{"compound": "intermetallic V5W6Mo", "space_group": "Immm, #71", "method": "r2SCAN", "plasma frequency ω_p [eV]": 6.81, "rms band velocity at the Fermi level [×10⁵ m/s]": 6.99, "λ × ρ_0 [×10⁻¹⁶ Ω m²]": 7.92, "ω_p,min [eV]": 6.55, "ω_p,max [eV]": 7.23, "resistivity × MFP along the best axis [×10⁻¹⁶ Ω m²]": 7.08}
{"compound": "intermetallic ZrAg2Zn", "space_group": "P4mm, #99", "method": "r2SCAN", "plasma frequency ω_p [eV]": 4.69, "rms band velocity at the Fermi level [×10⁵ m/s]": 4.56, "λ × ρ_0 [×10⁻¹⁶ Ω m²]": 10.9, "ω_p,min [eV]": 3.75, "ω_p,max [eV]": 5.10, "resistivity × MFP along the best axis [×10⁻¹⁶ Ω m²]": 9.11}
{"compound": "intermetallic CaCu2In3", "space_group": "Cmcm, #63", "method": "r2SCAN", "plasma frequency ω_p [eV]": 2.91, "rms band velocity at the Fermi level [×10⁵ m/s]": 5.71, "λ × ρ_0 [×10⁻¹⁶ Ω m²]": 35.5, "ω_p,min [eV]": 2.40, "ω_p,max [eV]": 3.25, "resistivity × MFP along the best axis [×10⁻¹⁶ Ω m²]": 31.5}
{"compound": "intermetallic V5In", "space_group": "Cmmm, #65", "method": "r2SCAN", "plasma frequency ω_p [eV]": 2.33, "rms band velocity at the Fermi level [×10⁵ m/s]": 2.31, "λ × ρ_0 [×10⁻¹⁶ Ω m²]": 21.9, "ω_p,min [eV]": 1.88, "ω_p,max [eV]": 2.92, "resistivity × MFP along the best axis [×10⁻¹⁶ Ω m²]": 14.2}
{"compound": "YSc7", "space_group": "Immm", "method": "r2SCAN", "plasma frequency ω_p [eV]": 1.84, "rms band velocity at the Fermi level [×10⁵ m/s]": 1.94, "λ × ρ_0 [×10⁻¹⁶ Ω m²]": 30.1, "ω_p,min [eV]": 1.25, "ω_p,max [eV]": 2.56, "resistivity × MFP along the best axis [×10⁻¹⁶ Ω m²]": 17.1}
{"compound": "intermetallic Sc3MgIn4", "space_group": "I4/mmm, #139", "method": "r2SCAN", "plasma frequency ω_p [eV]": 4.03, "rms band velocity at the Fermi level [×10⁵ m/s]": 5.32, "λ × ρ_0 [×10⁻¹⁶ Ω m²]": 17.8, "ω_p,min [eV]": 3.61, "ω_p,max [eV]": 4.22, "resistivity × MFP along the best axis [×10⁻¹⁶ Ω m²]": 16.0}
{"compound": "niobium nickel selenide (NbNiSe5)", "space_group": "Cmcm, #63", "method": "r2SCAN+rVV10", "plasma frequency ω_p [eV]": 3.06, "rms band velocity at the Fermi level [×10⁵ m/s]": 5.98, "λ × ρ_0 [×10⁻¹⁶ Ω m²]": 33.3, "ω_p,min [eV]": 0.80, "ω_p,max [eV]": 4.44, "resistivity × MFP along the best axis [×10⁻¹⁶ Ω m²]": 17.0}
{"compound": "VCrMn2", "space_group": "Fm-3m", "method": "r2SCAN", "plasma frequency ω_p [eV]": 4.89, "rms band velocity at the Fermi level [×10⁵ m/s]": 6.57, "λ × ρ_0 [×10⁻¹⁶ Ω m²]": 14.0, "transport spin polarisation [%]": 100}
{"compound": "intermetallic CuAuGa", "space_group": "Ama2, #40", "method": "r2SCAN", "plasma frequency ω_p [eV]": 7.28, "rms band velocity at the Fermi level [×10⁵ m/s]": 10.5, "λ × ρ_0 [×10⁻¹⁶ Ω m²]": 10.1, "ω_p,min [eV]": 7.01, "ω_p,max [eV]": 7.76, "resistivity × MFP along the best axis [×10⁻¹⁶ Ω m²]": 8.97}
{"compound": "calcium aluminum silicide (Ca4AlSi3)", "space_group": "Pmm2, #25", "method": "r2SCAN", "plasma frequency ω_p [eV]": 2.42, "rms band velocity at the Fermi level [×10⁵ m/s]": 5.07, "λ × ρ_0 [×10⁻¹⁶ Ω m²]": 44.7, "ω_p,min [eV]": 0.68, "ω_p,max [eV]": 3.32, "resistivity × MFP along the best axis [×10⁻¹⁶ Ω m²]": 23.4}
{"compound": "intermetallic MnFe", "space_group": "Pmmn, #59", "method": "r2SCAN", "plasma frequency ω_p [eV]": 3.70, "rms band velocity at the Fermi level [×10⁵ m/s]": 4.03, "λ × ρ_0 [×10⁻¹⁶ Ω m²]": 15.0, "ω_p,min [eV]": 1.74, "ω_p,max [eV]": 4.79, "resistivity × MFP along the best axis [×10⁻¹⁶ Ω m²]": 8.44}
{"compound": "rubidium plutonium tin selenide (Rb3Pu3SnSe8)", "space_group": "R-3m, #166", "method": "r2SCAN+rVV10", "plasma frequency ω_p [eV]": 1.10, "rms band velocity at the Fermi level [×10⁵ m/s]": 1.38, "λ × ρ_0 [×10⁻¹⁶ Ω m²]": 147, "ω_p,min [eV]": 0.23, "ω_p,max [eV]": 1.34, "resistivity × MFP along the best axis [×10⁻¹⁶ Ω m²]": 101}